As<sub>5</sub>P<sub>3</sub>Zr<sub>4</sub> in Pm by GGA-PBEsol → mean bond length at the As site for 7-fold coordination 2.765 Å, mean bond length at the P site for 7-fold coordination 2.719 Å